clean (0001) surface of cobalt, surface Co atom (bonded to H and 9 Co, and to S of the adsorbate; 0.1 Å above the adsorbate-free surface's top heavy atom) beside reacted PhSH (split into C6H5S (on Co) and H (on Co)), coverage 1.19 × 10¹⁴ cm⁻²
functional: r2SCAN+rVV10
remark: other products may be lower
Co–H bond length: 1.74 Å
smallest bond length d(Co–Co): 2.41 Å
maximum Co–Co bond length: 2.53 Å
surface–adsorbate Co–S bond length: 2.31 Å